Simulation summary

compound	system	functional	remark	result
gas-phase reaction PbH4 → PbH2 + H2	-	ωB97M(2)//PBE0-D3(BJ)	not checked against measurements	one-step enthalpic barrier at 298 K 176.4 kJ mol⁻¹
gas-phase reaction Ge(OMe)4 → GeH(OMe)3 + HCHO	-	r²SCAN-D4//PBE0-D3(BJ)	not checked against measurements	one-step enthalpic barrier at 298 K 251.7 kJ mol⁻¹
gas-phase ligand-exchange reaction NbF₅ + BCl₃ → NbClF₄ + BCl₂F	-	r²SCAN-D4//ωB97X-D3(BJ)	not checked against measurements	enthalpy of the singlet transition state relative to the separated reactants at 298 K -3.7 kJ mol⁻¹
gas-phase reaction Pt(CH2CHCH2)2 → Pt + CH2CHCH2CH2CHCH2	-	optB88-vdW//PBE0-D3(BJ)	the same calculation in ωB97M-V missed its lab check on main-group barriers; the saddle lies below the separated products; the products need a change of spin	enthalpy barrier at 298 K for one step 190.5 kJ mol⁻¹
gas-phase reaction HiPr-amd → CH3CH(CH3)NHC(CH3)NH + CH3CHCH2	HiPr-amd: N,N'-diisopropylacetamidine	r²SCAN-D4//PBE0-D3(BJ)	the same calculation in ωB97M-V missed its lab check on main-group barriers	enthalpy barrier at 298 K for one step 248.4 kJ mol⁻¹
the gas-phase reaction SiMe2Cl2 + NH3 → SiMeCl2(NH2) + CH4	-	r²SCAN-D4//PBE0-D3(BJ)	not checked against measurements; the barrier from the reactants' complex may be much higher	one-step enthalpic barrier at 298 K, measured from the isolated reactants 185.8 kJ mol⁻¹
gas-phase reaction Al(C₂H₅)₃ + N₂H₄ → Al(NH₂NH)(C₂H₅)₂ + C₂H₆	-	r²SCAN-D4//ωB97X-D3(BJ)	the same calculation in ωB97M-V missed its lab check on activation energies	enthalpy of the singlet transition state relative to the separated reactants at 298 K -9.6 kJ mol⁻¹
gas-phase ligand exchange Ti(N(CH3)2)4 + Si2H6 → TiH(N(CH3)2)3 + CH3N(CH3)SiH2SiH3	-	r²SCAN-D4//ωB97X-D3(BJ)	not checked against measurements; the saddle lies below the separated products	enthalpy of the singlet transition state relative to the separated reactants at 298 K 39.7 kJ mol⁻¹